DFT results

crystal	space group	system	theory	(V − V0)/V0 [%]
ZnMgO2	I41/amd, No. 141	at a pressure of 5 GPa	r2SCAN	-2.605
Al4Pt3Co	R3, No. 146	at a pressure of 6 GPa	r2SCAN	-2.839
KCsBr2	R-3m, No. 166	at a pressure of 3 GPa	HSE06	-15.08
TiSnS2Se2	P3m1, No. 156	at a pressure of 2 GPa	r2SCAN+rVV10	-5.319
Ge3Si	P-4m2, No. 115	at a pressure of 4 GPa	PBEsol	-4.620
RhIr2Fe	I-4m2, No. 119	at a pressure of 2 GPa	r2SCAN	-0.678
TaGe2	P6222	at 5 GPa	r2SCAN	-2.854
solid hydrogen peroxide (HO)	-	at a pressure of 8 GPa	HSE06+D3	-18.84
Zn3Cd2S2Te3	R3m, No. 160	at a pressure of 1 GPa	HSE06	-1.878
AlCd2AgTe4	I-42m, No. 121	at a pressure of 3 GPa	r2SCAN	-5.834
PtSn2SSe5	P3m1, No. 156	at a pressure of 6 GPa	r2SCAN+rVV10	-11.60
Mg2K2Si2O7	P-31m, No. 162	at a pressure of 1.5 GPa	HSE06	-1.223
Ga4InP2As3	R3m, No. 160	at a pressure of 4 GPa	HSE06	-4.748
Al2GaBN4	I-4, No. 82	at a pressure of 2 GPa	r2SCAN	-0.821
CuSnBi	P63mc	at 1 GPa	r2SCAN	-1.962
YWN3	R3c	at 10 GPa	r2SCAN	-4.807